Compound & Space group & System & Functional & Remark & Result \\
\hline
a-GaZnO (Ga:Zn = 1:5) & - & Zn atom (bonded to 4 O; to 3 O without the defect; 3.78 Å from the defect) at an O vacancy with one H 2.5 Å away (charge -1; as H on metal; the missing O was bonded to 1 Ga and 3 Zn; the metals nearest to the vacant site are Ga at 1.6 Å, Zn at 1.6 Å, Zn at 1.7 Å, Zn at 2.5 Å and Ga at 3.2 Å) & DFT-r2SCAN & not checked against measurements; a learned potential made the glass; metals trap two of the electrons, and in HSE06 such forms are almost never as stable as charge +1; without the cell's charged background, about 0.2 eV higher per unit of positive charge; with the core hole its sign may differ & initial-state Zn 1s binding-energy shift (relative to its element's mean in the defect-free film) 0.38 eV; initial-state Zn 1s binding-energy shift (relative to the same atom without the defect) -0.26 eV \\
amorphous In-Zn oxide (In:Zn = 1:5) & - & Zn atom (neighbours O at 1.88, 1.93, 2.04 and 2.09 Å; nearest metal Zn at 2.81 Å), defect-free, quenched sample 5 & DFT-r2SCAN & not checked against measurements; a learned potential made the glass & initial-state Zn 1s binding-energy shift (relative to its element's mean in the defect-free film) 0.29 eV \\
amorphous multicomponent oxide with In, Ga and Zn cations in a mole ratio of 1:2:1 & - & Ga atom (bonded to 4 O at 1.80 to 1.92 Å) (the lower in coupling of 2 such), quenched sample no. 5, free of defects & LAK on r2SCAN geometries & such values missed their lab check; a learned potential made the glass & quadrupole coupling C_Q of ⁷¹Ga -12.9 MHz \\
AlCl2F + HF → AlClF2 + HCl (gas-phase protonolysis) & - & - & transition-state theory with Eckart tunneling on PW6B95-D3(BJ)//ωB97X-D3(BJ) & the same calculation in ωB97M-V missed its lab check on rates; in ωB97M-V at 300 °C it's limited by collisions, so only an upper bound; overstated, as the saddle lies below the reactants & log10 of the rate constant in cm³ molecule⁻¹ s⁻¹ (100 °C, high-pressure limit) -9.3; log10 of the rate constant in cm³ molecule⁻¹ s⁻¹ (200 °C, high-pressure limit) -9.3; log10 of the rate constant in cm³ molecule⁻¹ s⁻¹ (300 °C, high-pressure limit) -9.5; log10 of the rate constant in cm³ molecule⁻¹ s⁻¹ (400 °C, high-pressure limit) -9.8 \\
parallel bilayer of CdI2-type ZnCl2 midway between AbC AbC and AbC BcA stacking & - & stacking sequence read from the bottom up, capital letters denote anions & DFT (LDA) & not checked against measurements & energy relative to AbC AbC stacking 8.57 meV per unit cell; interlayer spacing between the facing atomic planes 3.082 Å \\
amorphous InGa3Zn2O8 capped with amorphous HfO2 & - & Zn atom (bonded to 4 O at 1.94 to 2.09 Å; 4.7 Å from the defect's centre; 0.5 Å into the amorphous InGa3Zn2O8 from the interface) at an O vacancy with added H (charge +3; 4.2 Å into the amorphous InGa3Zn2O8 from the interface) in a stack & PBEsol ΔSCF on HSE06 geometries & atoms' shifts narrowly missed their lab check; one small model of the interface; includes a wider rearrangement of the stack; atoms move off their sites; the passivant doesn't stay bonded at the defect & core-level Zn 2p binding-energy shift (relative to the same atom without the defect) 0.24 eV; initial-state part of the Zn 2p shift (relative to the same atom without the defect) 0.13 eV; final-state (screening) part of the Zn 2p shift (relative to the same atom without the defect) 0.11 eV \\
gaseous SnMeF & - & name: fluoro(methyl)tin & binary-encounter-Bethe (BEB) theory on G0W0 levels//ωB97X-D3(BJ) & this method missed its lab check & peak total electron-impact ionization cross section 8.43 Å² \\
ZrSi2 & Cmcm & iron impurity atoms dissolved, chemical potentials bounded by the elemental phases or spontaneous vacancy formation, competing compounds not considered & DFT-r2SCAN & this method missed its lab check; may not be converged with the cell's size; this route is in doubt & equilibrium activation energy of diffusion by Zr vacancies, from its most stable site (Zr-rich) 9.98 eV; equilibrium activation energy of diffusion by Zr vacancies, from its most stable site (Si-rich) 6.82 eV \\
cubic SrTiO3 (Pm-3m) with H at 4.17% of the O positions and a dopant density of 2.1 × 10²¹ /cm³ & - & periodic dopants in charge state q = 0, undoped lattice parameters from r2SCAN, w/o SOC & DFT-r2SCAN & not checked against measurements & dopant scattering potential for electrons (rms matrix element times cell volume, between states 0.80 Å⁻¹ apart and 0.09 eV from the band edge) 5 eV Å³ \\
ferroelectric o-phase (Pca21) Hf0.5Zr0.5O2 (001) layer between two grounded Mo (110) contacts & - & thickness 8 cation layers, ordered alloy, bcc-Mo strained to the film's in-plane lattice, single domain, abrupt interfaces, cubic fluorite as the polarization reference, top interface enriched by 1/2 F per outermost cation, polarization pointing down & PBEsol on r2SCAN+rVV10 geometries & not checked against measurements & out-of-plane electric field in the film (negative if it opposes the polarization) 1.3 MV/cm \\
TaBr5 + BCl3 → TaBr4Cl + BBrCl2 TS (ligand exchange, gas phase) & - & singlet PES, step 2/2 & ωB97X-D3(BJ) & - & B-Br distance (bond that the reaction forms) 2.00 Å; B-Br Mayer bond order (bond that the reaction forms) 1.01 \\
the reaction H2* → 2 H* on Al/Ir-terminated IrAl(110) precovered with 8.8 Cl per nm² & - & 1.02 nm² cell & optB88-vdW//rev-vdW-DF2 & the same calculation in rev-vdW-DF2 missed its lab check on clean surfaces' barriers; the barrier may be too low, as DFT didn't follow the whole path; the clean surface's value is doubtful; it binds differently on the clean surface & energy of the transition state less that on the clean surface, both relative to the gas 1.63 eV \\
a shorted capacitor of wurtzite Al0.67Sc0.33N (0001) between Ta-ended TaN(111) electrodes & - & 8 cation planes thick, ordered alloy with zigzag chains of the rarer cation, rock-salt TaN strained to fit the film, abrupt single-domain model, polarized from bottom to top, with one N moved from the film's outermost layer into the electrode at the bottom interface, one per 55 Å², neutral cell & r2SCAN+rVV10 & not checked against measurements; the electrode is strained by up to 5.4%; an electrode reconstructed & distance from the emptied site to the nearest Ta (after relaxation) 1.92 Å; distance from the emptied site to the nearest Sc (after relaxation) 1.99 Å; distance from the emptied site to the nearest N (after relaxation) 2.83 Å; distance from the emptied site to the nearest Al (after relaxation) 1.78 Å; distance from the moved N to the nearest Ta (after relaxation) 2.11 Å; distance from the moved N to the nearest N (after relaxation) 2.60 Å \\
4H-SiC & - & Al interstitial defect (Al_i), polytype 4H, defect charge +1, defect conc. 1E20/cm3, temp. 300 K, RTA, excl. free-carrier scattering & PBEsol (partly with r2SCAN force constants) + T-matrix and Boltzmann transport & the same calculation in r2SCAN missed its lab check on dopants that give free carriers; the defect's scattering is probably a little low; from a small supercell, whose images affect the defect strongly & phonon frequency (below which 50% of the heat is carried) 2.6 THz; phonon mean free path (below which 50% of the heat is carried) 1700 nm \\
reaction Ru(Me-amd)2* → Ru(Me-amd)* + Me-amd* on Al/Ru-terminated RuAl(110) & - & Me-amd: N,N'-dimethylacetamidinate & harmonic transition-state theory on RPBE//rev-vdW-DF2 & the barrier may be far too high, as the path may not begin at the reactant's lowest pose & log10 of the forward rate constant in s⁻¹ (200 °C) -4.1; log10 of the forward rate constant in s⁻¹ (300 °C) -0.9; log10 of the forward rate constant in s⁻¹ (400 °C) 1.3; log10 of the backward rate constant in s⁻¹ (300 °C, per site at unit coverages) -9.3 \\
wurtzite ZnO & P63mc & Si on Zn's site next to a vacancy of O, net spin 1 μB at charge +3 and 0 μB at charge +2 & DFT-r2SCAN & one charge is never the lowest (negative U); the pair isn't bound at some charges; such values missed their lab check & relaxation energy (charge +3, from the geometry of charge +2) 0.80 eV; Huang Rhys factor (charge +3, from the geometry of charge +2) 48; effective phonon energy (charge +3, along the +3/+2 configuration coordinate) 13 meV; relaxation energy (charge +2, from the geometry of charge +3) 0.82 eV; Huang Rhys factor (charge +2, from the geometry of charge +3) 32; effective phonon energy (charge +2, along the +3/+2 configuration coordinate) 21 meV \\
amorphous multicomponent oxide with In, Ga and Zn cations in a mole ratio of 3:2:1 & - & O atom (bonded to 2 Ga and 1 Zn; 3.22 Å from the defect) at interstitial H (charge -1; as a hydroxyl; nearest metals In at 2.6 Å, Ga at 2.6 Å, In at 2.6 Å, In at 2.6 Å and Ga at 2.9 Å) & DFT-r2SCAN & such values missed their lab check; a learned potential made the glass; it may ionize in a larger cell; metals trap two of the electrons, and in HSE06 such forms are almost never as stable as charge +1 & quadrupole coupling C_Q of ¹⁷O 5.70 MHz; field-gradient asymmetry η 0.68 \\
surface reaction CH3CH2I_ads → CH2CH2I_ads + H_ads on Mo(110) with 10.7 × 10¹⁴ cm⁻² of preadsorbed O & - & A = 1.12 nm² & RPBE//rev-vdW-DF2 & the layer has a lower arrangement that the search missed; the barrier may be too high, as the path starts above the reactants' lowest state; the layer rearranges into a higher form than its reference, and a lower one may exist; the clean surface's value is doubtful; further bonds break past the saddle & energy of the transition state less that on the clean surface, both relative to the gas 1.68 eV \\
H-terminated Ge(100)-(2×1) (one H per dimer atom) & - & etch step (*Ge)2GeCl2 → the surface without it + GeCl2(g) (GeCl2 leaving; once the site has reacted with 1 HCl), in-plane cell area of 1.28 nm² & r2SCAN+rVV10 & the saddle may be that of another motion & zero-point correction to the activation barrier -0.07 eV \\
the product complex of the gas-phase reaction Hf(CH3)2Cp2 + Si(NH2)4 → Hf(CH3)2(NH2)Cp + Si(NH2)3(cyclo[CHCHCHCHCH]) & - & singlet; second reactant: a molecular model of an amino group; surface modeled: silicon nitride & PBE0-D3(BJ)//ωB97X-D3(BJ) & not checked against measurements & enthalpy at 298 K relative to the separated reactants 91.0 kJ/mol \\
O vacancy with 2 N in place of 2 O beside it near the interface of orthorhombic Hf0.5Zr0.5O2(100) on amorphous Al2O3 & - & depth in a-Al2O3 = 0.7 Å, relative to interface 1 & DFT-HSE06 & one site in one model; this method missed its lab check & transition level above valence band of orthorhombic Hf0.5Zr0.5O2 (+2/0) 2.53 eV \\
free-standing La2O3 (0001) thin film of 6 cation layers (hexagonal, P-3m1) & - & 2×2 surface cell of 53 Å² with 1 Al on La sites in the outermost cation layer, unterminated, Miller indices referred to a 3.9 × 3.9 × 6.1 Å cell & LDA on r2SCAN+rVV10 geometries & not checked against measurements; includes a lasting rearrangement of the host & solution energy (taking up corundum and giving off hexagonal La2O3) 1.064 eV per Al; change on doping in the vacuum-level step (face near the dopants minus far face) -1.30 eV \\
2-atom Nb cluster on the bare GaN(10-10) surface & - & most stable structure located, not reacted with the substrate & DFT-PBEsol & the same calculation in r2SCAN+rVV10 missed its lab check; rests on an intact structure that is metastable against reacting with the surface & energy per atom relative to the bulk metal 2.16 eV \\
amorphous multicomponent oxide with In, Ga and Zn cations in a mole ratio of 3:1:2 & - & Zn atom (neighbours O at 1.95, 1.96 and 2.03 Å; H at 1.63 Å; nearest metal Ga at 2.90 Å; 1.63 Å from the defect) at an O vacancy holding one H (charge -1; as H on metal; the missing O was bonded to 1 In and 2 Zn; nearest metals Zn at 1.8 Å, Zn at 2.0 Å, In at 2.1 Å, In at 3.3 Å and Ga at 3.4 Å) & DFT-r2SCAN & not checked against measurements; a learned potential made the glass; it may ionize in a larger cell; metals trap two of the electrons, and in HSE06 such forms are almost never as stable as charge +1; without the cell's charged background, about 0.2 eV higher per unit of positive charge; with the core hole its sign may differ & initial-state Zn 1s binding-energy shift (relative to its element's mean in the defect-free film) 0.78 eV; initial-state Zn 1s binding-energy shift (relative to the same atom without the defect) 0.76 eV \\